rhombohedral GeBiSbTe4 (space group R3m, no. 160), sheet, 2 monolayers by HSE06@PBE (remark: doubtful) => ionization potential 4.85 eV
α-MoSi2 (space group I4/mmm), (001) surface, 15.6 Å film by GGA-PBE (remark: doubtful: it includes the strain energy of another functional's geometry) => surface energy 2.33 J/m²
α-arsenic telluride, (100) surface, 7.0 Å thin film by GGA-PBE => E_vac − E_CBM 4.25 eV
orthorhombic TaWSi4 (space group Cmmm, no. 65), (100) surface, 9.2 Å thin film by GGA-PBE => N(E) within ~0.2 eV of EF 0.535 states/eV per atom